{"formula": "C", "sg": "Fd-3m", "case": "Br on C's site, charge +1, no free-carrier scattering, 1e20 defects/cm³", "xc": "HSE06 (partly with r2SCAN force constants) + T-matrix and Boltzmann transport", "remark": "the same calculation in r2SCAN missed its lab check on dopants that give free carriers; from a small supercell, whose images affect the defect strongly; the force constants are rough", "average phonon-defect scattering rate at 4 THz due to force-constant changes only [ns⁻¹]": 1.9, "average phonon-defect scattering rate at 6 THz due to force-constant changes only [ns⁻¹]": 13, "average phonon-defect scattering rate at 8 THz due to force-constant changes only [ns⁻¹]": 65, "average phonon-defect scattering rate at 12 THz due to force-constant changes only [ns⁻¹]": 270, "average phonon-defect scattering rate at 16 THz due to force-constant changes only [ns⁻¹]": 130, "average phonon-defect scattering rate at 24 THz due to force-constant changes only [ns⁻¹]": 120}
{"formula": "magnesium monoxide", "case": "point defect Zn_Mg, charge q = 0, n_def = 1×10²⁰ cm⁻³", "xc": "r2SCAN + T-matrix and Boltzmann transport", "remark": "this method missed its lab check", "average phonon-defect scattering rate at 2 THz due to force-constant changes only [ns⁻¹]": 0.018, "average phonon-defect scattering rate at 3 THz due to force-constant changes only [ns⁻¹]": 0.089, "average phonon-defect scattering rate at 4 THz due to force-constant changes only [ns⁻¹]": 0.28, "average phonon-defect scattering rate at 6 THz due to force-constant changes only [ns⁻¹]": 1.7, "average phonon-defect scattering rate at 8 THz due to force-constant changes only [ns⁻¹]": 23, "average phonon-defect scattering rate at 12 THz due to force-constant changes only [ns⁻¹]": 15}
{"formula": "monoclinic hafnium dioxide", "sg": "#14", "case": "point defect Si_Hf, -2 charge state, 1 × 10²⁰ defects per cm³, excluding phonon scattering by free carriers", "xc": "HSE06 (partly with r2SCAN force constants) + T-matrix and Boltzmann transport", "remark": "the same calculation in r2SCAN missed its lab check on dopants that give free carriers; the defect's scattering is probably a little low; the host's anharmonic force constants fit less well than usual", "average phonon-defect scattering rate at 1.5 THz due to force-constant changes only [ns⁻¹]": 5.7, "average phonon-defect scattering rate at 2 THz due to force-constant changes only [ns⁻¹]": 25, "average phonon-defect scattering rate at 3 THz due to force-constant changes only [ns⁻¹]": 88, "average phonon-defect scattering rate at 4 THz due to force-constant changes only [ns⁻¹]": 77, "average phonon-defect scattering rate at 6 THz due to force-constant changes only [ns⁻¹]": 80, "average phonon-defect scattering rate at 8 THz due to force-constant changes only [ns⁻¹]": 110}
{"formula": "BN", "sg": "F-43m", "case": "S on N's site, charge +1, no free-carrier scattering, 1e20 defects/cm³", "xc": "HSE06 (partly with r2SCAN force constants) + T-matrix and Boltzmann transport", "remark": "the same calculation in r2SCAN missed its lab check on dopants that give free carriers; the defect's scattering is probably a little low", "average phonon-defect scattering rate at 3 THz due to force-constant changes only [ns⁻¹]": 0.013, "average phonon-defect scattering rate at 4 THz due to force-constant changes only [ns⁻¹]": 0.042, "average phonon-defect scattering rate at 6 THz due to force-constant changes only [ns⁻¹]": 0.26, "average phonon-defect scattering rate at 8 THz due to force-constant changes only [ns⁻¹]": 0.97, "average phonon-defect scattering rate at 12 THz due to force-constant changes only [ns⁻¹]": 5.9, "average phonon-defect scattering rate at 16 THz due to force-constant changes only [ns⁻¹]": 33}
{"formula": "elemental silicon", "case": "point defect C_i, charge q = 0, n_def = 1×10²⁰ cm⁻³", "xc": "PBEsol (partly with r2SCAN force constants) + T-matrix and Boltzmann transport", "remark": "the same calculation in r2SCAN missed its lab check; rough, as its electronic state depends on the k-points; rough, as it relaxed to another structure than r2SCAN's; that move may be an artifact of one k-point; rough, as its distortion may be an artifact of one k-point", "average phonon-defect scattering rate at 1 THz due to force-constant changes only [ns⁻¹]": 1.6, "average phonon-defect scattering rate at 1.5 THz due to force-constant changes only [ns⁻¹]": 19, "average phonon-defect scattering rate at 2 THz due to force-constant changes only [ns⁻¹]": 250, "average phonon-defect scattering rate at 3 THz due to force-constant changes only [ns⁻¹]": 160, "average phonon-defect scattering rate at 4 THz due to force-constant changes only [ns⁻¹]": 110, "average phonon-defect scattering rate at 6 THz due to force-constant changes only [ns⁻¹]": 100}
{"formula": "3C-carborundum", "case": "point defect Cd_C, +4 charge state, 1 × 10²⁰ defects per cm³, excluding phonon scattering by free carriers", "xc": "HSE06 (partly with r2SCAN force constants) + T-matrix and Boltzmann transport", "remark": "the same calculation in r2SCAN missed its lab check on dopants that give free carriers; the defect's scattering is probably a little low; from a small supercell, whose images affect the defect strongly; rough, as an atom is too loosely held to be harmonic", "average phonon-defect scattering rate at 2 THz due to force-constant changes only [ns⁻¹]": 4.9, "average phonon-defect scattering rate at 3 THz due to force-constant changes only [ns⁻¹]": 21, "average phonon-defect scattering rate at 4 THz due to force-constant changes only [ns⁻¹]": 9.9, "average phonon-defect scattering rate at 6 THz due to force-constant changes only [ns⁻¹]": 34, "average phonon-defect scattering rate at 8 THz due to force-constant changes only [ns⁻¹]": 140, "average phonon-defect scattering rate at 12 THz due to force-constant changes only [ns⁻¹]": 160}
{"formula": "gallium monoarsenide", "case": "point defect O_As, neutral charge state, spin S = 1/2, off-site relaxation of oxygen, concentration 1x10^20 cm^-3", "xc": "HSE06 (partly with r2SCAN force constants) + T-matrix and Boltzmann transport", "remark": "the same calculation in r2SCAN missed its lab check; leaves out scattering by the defect's spin or reorientation", "average phonon-defect scattering rate at 0.5 THz due to force-constant changes only [ns⁻¹]": 0.089, "average phonon-defect scattering rate at 1 THz due to force-constant changes only [ns⁻¹]": 2.5, "average phonon-defect scattering rate at 1.5 THz due to force-constant changes only [ns⁻¹]": 45, "average phonon-defect scattering rate at 2 THz due to force-constant changes only [ns⁻¹]": 74, "average phonon-defect scattering rate at 3 THz due to force-constant changes only [ns⁻¹]": 70, "average phonon-defect scattering rate at 4 THz due to force-constant changes only [ns⁻¹]": 21}
{"formula": "germanium", "case": "point defect H_i, +1 charge state, 1 × 10²⁰ defects per cm³, excluding phonon scattering by free carriers", "xc": "r2SCAN + T-matrix and Boltzmann transport", "remark": "this method missed its lab check on dopants that give free carriers; rough, as an atom is too loosely held to be harmonic", "average phonon-defect scattering rate at 0.5 THz due to force-constant changes only [ns⁻¹]": 0.0035, "average phonon-defect scattering rate at 1 THz due to force-constant changes only [ns⁻¹]": 0.059, "average phonon-defect scattering rate at 1.5 THz due to force-constant changes only [ns⁻¹]": 0.72, "average phonon-defect scattering rate at 2 THz due to force-constant changes only [ns⁻¹]": 33, "average phonon-defect scattering rate at 3 THz due to force-constant changes only [ns⁻¹]": 13, "average phonon-defect scattering rate at 4 THz due to force-constant changes only [ns⁻¹]": 3.9}
{"formula": "IGZO", "sg": "#160", "case": "point defect W_Ga, ordered cell, defect charge +3, defect density 1e20 cm⁻³, scattering by free carriers not included", "xc": "PBEsol (partly with r2SCAN force constants) + T-matrix and Boltzmann transport", "remark": "the same calculation in r2SCAN missed its lab check on dopants that give free carriers; the defect's scattering is probably a little low; the real, disordered material conducts heat much less well", "average phonon-defect scattering rate at 0.5 THz due to force-constant changes only [ns⁻¹]": 0.034, "average phonon-defect scattering rate at 1 THz due to force-constant changes only [ns⁻¹]": 0.45, "average phonon-defect scattering rate at 1.5 THz due to force-constant changes only [ns⁻¹]": 2.2, "average phonon-defect scattering rate at 2 THz due to force-constant changes only [ns⁻¹]": 10, "average phonon-defect scattering rate at 3 THz due to force-constant changes only [ns⁻¹]": 77, "average phonon-defect scattering rate at 4 THz due to force-constant changes only [ns⁻¹]": 93}
{"formula": "beta-trisilicon tetranitride", "case": "point defect H_N, N 2c site on the threefold axis, neutral charge state, H relaxed off-site, defect concentration 1 × 10²⁰ cm⁻³", "xc": "HSE06 (partly with r2SCAN force constants) + T-matrix and Boltzmann transport", "remark": "the same calculation in r2SCAN missed its lab check; this method makes the pure crystal's conductivity far too high; rough, as an atom is too loosely held to be harmonic", "average phonon-defect scattering rate at 2 THz due to force-constant changes only [ns⁻¹]": 7.5, "average phonon-defect scattering rate at 3 THz due to force-constant changes only [ns⁻¹]": 240, "average phonon-defect scattering rate at 4 THz due to force-constant changes only [ns⁻¹]": 200, "average phonon-defect scattering rate at 6 THz due to force-constant changes only [ns⁻¹]": 91, "average phonon-defect scattering rate at 8 THz due to force-constant changes only [ns⁻¹]": 110, "average phonon-defect scattering rate at 12 THz due to force-constant changes only [ns⁻¹]": 90}
{"formula": "zinc-blende aluminum monophosphide", "sg": "#216", "case": "point defect F_P, 1×10²⁰ cm⁻³ neutral defects, fluorine relaxed off-site into a vacancy–interstitial-like configuration", "xc": "r2SCAN + T-matrix and Boltzmann transport", "remark": "this method missed its lab check", "average phonon-defect scattering rate at 1 THz due to force-constant changes only [ns⁻¹]": 0.31, "average phonon-defect scattering rate at 1.5 THz due to force-constant changes only [ns⁻¹]": 2.1, "average phonon-defect scattering rate at 2 THz due to force-constant changes only [ns⁻¹]": 12, "average phonon-defect scattering rate at 3 THz due to force-constant changes only [ns⁻¹]": 160, "average phonon-defect scattering rate at 4 THz due to force-constant changes only [ns⁻¹]": 99, "average phonon-defect scattering rate at 6 THz due to force-constant changes only [ns⁻¹]": 120}
{"formula": "aluminium nitride", "case": "point defect Ru_Al, +1 charge state, 1 × 10²⁰ defects per cm³, excluding phonon scattering by free carriers", "xc": "HSE06 (partly with r2SCAN force constants) + T-matrix and Boltzmann transport", "remark": "the same calculation in r2SCAN missed its lab check on dopants that give free carriers; the defect's scattering is probably a little low; from a small supercell, whose images affect the defect strongly", "average phonon-defect scattering rate at 2 THz due to force-constant changes only [ns⁻¹]": 0.49, "average phonon-defect scattering rate at 3 THz due to force-constant changes only [ns⁻¹]": 4.0, "average phonon-defect scattering rate at 4 THz due to force-constant changes only [ns⁻¹]": 39, "average phonon-defect scattering rate at 6 THz due to force-constant changes only [ns⁻¹]": 58, "average phonon-defect scattering rate at 8 THz due to force-constant changes only [ns⁻¹]": 70, "average phonon-defect scattering rate at 12 THz due to force-constant changes only [ns⁻¹]": 44}
{"formula": "α-Ga2O3", "sg": "R-3c", "case": "H on O's site, charge +1, no free-carrier scattering, 1e20 defects/cm³", "xc": "r2SCAN + T-matrix and Boltzmann transport", "remark": "this method missed its lab check on dopants that give free carriers; the defect's scattering is probably a little low", "average phonon-defect scattering rate at 1.5 THz due to force-constant changes only [ns⁻¹]": 0.72, "average phonon-defect scattering rate at 2 THz due to force-constant changes only [ns⁻¹]": 2.7, "average phonon-defect scattering rate at 3 THz due to force-constant changes only [ns⁻¹]": 26, "average phonon-defect scattering rate at 4 THz due to force-constant changes only [ns⁻¹]": 50, "average phonon-defect scattering rate at 6 THz due to force-constant changes only [ns⁻¹]": 61, "average phonon-defect scattering rate at 8 THz due to force-constant changes only [ns⁻¹]": 52}
{"formula": "indium monoarsenide", "case": "point defect P_As, charge q = 0, n_def = 1×10²⁰ cm⁻³", "xc": "PBEsol (partly with r2SCAN force constants) + T-matrix and Boltzmann transport", "remark": "the same calculation in r2SCAN missed its lab check; the host's gap nearly or wholly closes in this functional", "average phonon-defect scattering rate at 0.5 THz due to force-constant changes only [ns⁻¹]": 0.0024, "average phonon-defect scattering rate at 1 THz due to force-constant changes only [ns⁻¹]": 0.10, "average phonon-defect scattering rate at 1.5 THz due to force-constant changes only [ns⁻¹]": 6.3, "average phonon-defect scattering rate at 2 THz due to force-constant changes only [ns⁻¹]": 7.8}
{"formula": "aluminium arsenide", "case": "point defect H_As, 1×10²⁰ cm⁻³ neutral defects, hydrogen relaxed off-site into a vacancy–interstitial-like configuration", "xc": "HSE06 (partly with r2SCAN force constants) + T-matrix and Boltzmann transport", "remark": "the same calculation in r2SCAN missed its lab check", "average phonon-defect scattering rate at 0.5 THz due to force-constant changes only [ns⁻¹]": 0.069, "average phonon-defect scattering rate at 1 THz due to force-constant changes only [ns⁻¹]": 1.7, "average phonon-defect scattering rate at 1.5 THz due to force-constant changes only [ns⁻¹]": 34, "average phonon-defect scattering rate at 2 THz due to force-constant changes only [ns⁻¹]": 160, "average phonon-defect scattering rate at 3 THz due to force-constant changes only [ns⁻¹]": 74, "average phonon-defect scattering rate at 4 THz due to force-constant changes only [ns⁻¹]": 89}
{"formula": "gallium mononitride", "case": "point defect B_i, +3 charge state, 1 × 10²⁰ defects per cm³, excluding phonon scattering by free carriers", "xc": "HSE06 (partly with r2SCAN force constants) + T-matrix and Boltzmann transport", "remark": "the same calculation in r2SCAN missed its lab check on dopants that give free carriers; the defect's scattering is probably a little low; from a small supercell, whose images affect the defect strongly", "average phonon-defect scattering rate at 1 THz due to force-constant changes only [ns⁻¹]": 0.49, "average phonon-defect scattering rate at 1.5 THz due to force-constant changes only [ns⁻¹]": 4.8, "average phonon-defect scattering rate at 2 THz due to force-constant changes only [ns⁻¹]": 73, "average phonon-defect scattering rate at 3 THz due to force-constant changes only [ns⁻¹]": 110, "average phonon-defect scattering rate at 4 THz due to force-constant changes only [ns⁻¹]": 92, "average phonon-defect scattering rate at 6 THz due to force-constant changes only [ns⁻¹]": 130}